Computed values

r2SCAN-D4/SMD//B3LYP-D4 predicts that aqueous-phase Si–N bond scission by F⁻/NH4⁺ in the SiN_x model cluster Si(NH2)2(OH)-NHSiH3 (3 further explicit waters, etchant at 1 mol/L, its parts already together, associative path) (remark: this method missed its lab check) has a ΔG of the reactant complex vs. separated reactants (25 °C) of 4.8 kJ mol⁻¹, a relative Gibbs energy of TS1 (Si-F formation, 25 °C, separated reactants taken as zero) of 38.4 kJ mol⁻¹, a free energy of intermediate 1 (adduct) at 25 °C with respect to the separated reactants of 22.1 kJ mol⁻¹, a second-intermediate free energy referenced to the free reactants (adduct, 25 °C) of -20.7 kJ mol⁻¹, a Gibbs free energy of the third intermediate (adduct) relative to the separated reactants at 25 °C of -5.3 kJ mol⁻¹ and a free energy of the H-transfer transition state TS4 relative to the isolated reactants at 25 °C of 22.4 kJ mol⁻¹. ωB97M-V/C-PCM//B3LYP-D4 predicts that SiGe oxide etching by HF2⁻(aq) (cluster Ge(OH)3-OSi(OH)3, Ge-O bond broken) (3 further explicit waters, etchant at 1 mol/L, associative path) (remark: this method missed its lab check) has a ΔG of the reactant complex vs. separated reactants (25 °C) of 2.7 kJ mol⁻¹, a relative Gibbs energy of TS1 (Ge-F formation, 25 °C, separated reactants taken as zero) of 8.4 kJ mol⁻¹, a free energy ΔG of the reaction intermediate referenced to infinitely separated reactants (adduct, 25 °C) of -5.7 kJ mol⁻¹, a ΔG(TS2, Ge–O cleavage + H transfer) vs. separated reactants at 25 °C of 13.8 kJ mol⁻¹ and a relative Gibbs energy of the post-reaction complex (25 °C, separated reactants as zero) of -21.9 kJ mol⁻¹. ωB97M-V/C-PCM//B3LYP-D4 predicts that the aqueous cleavage of the Si-O bond of Si(OCH3)2(CH=CH2)-OCH3 by OH⁻ (3 further explicit waters, etchant at 1 mol/L, associative path) (remark: this method missed its lab check) has a ΔG of the reactant complex vs. separated reactants (25 °C) of 38.3 kJ mol⁻¹, a relative Gibbs energy of TS1 (Si-O formation, 25 °C, separated reactants taken as zero) of 74.2 kJ mol⁻¹, a free energy ΔG of the reaction intermediate referenced to infinitely separated reactants (adduct, 25 °C) of 24.5 kJ mol⁻¹, a ΔG(TS2, Si–O cleavage + H transfer) vs. separated reactants at 25 °C of 46.4 kJ mol⁻¹ and a relative Gibbs energy of the post-reaction complex (25 °C, separated reactants as zero) of -13.6 kJ mol⁻¹. DLPNO-CCSD(T)/CBS//B3LYP-D4 plus ωB97M-V/SMD solvation gives the aqueous oxidation of the Si-Sb bond of SiH2(OH)-SbH2 (a cluster model of antimony-doped silicon) by H2O2 (3 further explicit waters, etchant at 1 mol/L, multistep oxidation) (remark: this method missed its lab check) a ΔG of the reactant complex vs. separated reactants (25 °C) of 26.8 kJ mol⁻¹, a free energy of intermediate 1 (adduct) at 25 °C with respect to the separated reactants of 82.7 kJ mol⁻¹, a free energy of the second transition state (Si–Sb bond breaking) relative to the isolated reactants at 25 °C of 85.1 kJ mol⁻¹, a relative Gibbs energy ΔG of INT2 (bond cleaved, incoming group bound to the central atom, 25 °C, separated reactants as zero) of 74.4 kJ mol⁻¹, a Gibbs energy of the third transition state relative to the separated reactants (Sb-O forms, O-O breaks and H transfer, 25 °C) of 88.0 kJ/mol and a relative Gibbs energy of the post-reaction complex (25 °C, separated reactants as zero) of -411.7 kJ mol⁻¹. r2SCAN-D4/SMD//B3LYP-D4 gives F⁻-mediated splitting of TaO(OH)2-OTaO(OH)2 (Ta2O5 model cluster) at its Ta–O bond under aqueous conditions (3 further explicit waters, etchant at 1 mol/L, a path on which the metal first binds the new group) (remark: this method missed its lab check; includes the metal's uptake of water; the metal may hold too few waters; forms with a further bridge, which can be much lower, were left out) a ΔG of the reactant complex vs. separated reactants (25 °C) of -61.1 kJ mol⁻¹, a relative Gibbs energy of TS1 (Ta-F formation, 25 °C, separated reactants taken as zero) of -45.8 kJ mol⁻¹, a Gibbs free energy of the intermediate (bond intact, new non-water ligand on the metal) relative to the separated reactants at 25 °C of -95.0 kJ mol⁻¹, a free energy of the second transition state (Ta–O bond breaking) relative to the isolated reactants at 25 °C of -36.3 kJ mol⁻¹ and a relative Gibbs energy of the post-reaction complex (25 °C, separated reactants as zero) of -72.2 kJ mol⁻¹. ωB97M-V/C-PCM//B3LYP-D4 gives the aqueous oxidation of the Si-Si bond of SiH-Si at a corner of a ten-atom cage cut from silicon and capped with H, as on a (111) face (a cluster model of silicon) by H2O2 (3 further explicit waters, etchant at 1 mol/L, one-step oxidation) (remark: this method missed its lab check) a ΔG of the reactant complex vs. separated reactants (25 °C) of 39.4 kJ mol⁻¹, a Gibbs energy of the transition state relative to the separated reactants (2 Si-O bonds form, Si-Si breaks and O-O breaks, 25 °C) of 130.4 kJ/mol and a relative Gibbs energy of the post-reaction complex (25 °C, separated reactants as zero) of -437.2 kJ mol⁻¹. LC-ωPBE-D3(BJ)/SMD//B3LYP-D4 predicts that the aqueous cleavage of the Si-O bond of Si(OSiH3)2(CH3)-OSiH3 (a cluster model of a low-k organosilicate) by H2O2 (keeping its O-O bond) (3 further explicit waters, etchant at 1 mol/L, associative path) (remark: this method missed its lab check) has a ΔG of the reactant complex vs. separated reactants (25 °C) of 34.8 kJ mol⁻¹, a free energy ΔG of the reaction intermediate referenced to infinitely separated reactants (adduct, 25 °C) of 112.7 kJ mol⁻¹ and a relative Gibbs energy of the post-reaction complex (25 °C, separated reactants as zero) of 51.3 kJ mol⁻¹. PBE0-D3(BJ)/SMD//B3LYP-D4 gives the aqueous cleavage of the Si-N bond of Si(NH2)2-NH in the ring Si(NH2)2NH(SiH2NH) (a cluster model of silicon nitride) by HF with H3O⁺ (3 further explicit waters, etchant at 1 mol/L, its parts already together, associative path) (remark: this method missed its lab check) a ΔG of the reactant complex vs. separated reactants (25 °C) of -31.0 kJ mol⁻¹, a ΔG_TS1 referenced to the separate reactants (Si–F bond making and H transfer, T = 25 °C) of -14.6 kJ mol⁻¹, a free energy of intermediate 1 (adduct) at 25 °C with respect to the separated reactants of -68.0 kJ mol⁻¹, a second-intermediate free energy referenced to the free reactants (adduct, 25 °C) of -123.2 kJ mol⁻¹, a ΔG(TS3, Si–N cleavage) vs. separated reactants at 25 °C of -119.0 kJ mol⁻¹ and a relative Gibbs energy of the post-reaction complex (25 °C, separated reactants as zero) of -218.1 kJ mol⁻¹.